Within PBEsol, Si: silicon with 1 B, 1 O and 1 H added, and 2 Si removed, structure 8b0e64 is found to have an energy relative to the starting structure of -0.48 eV.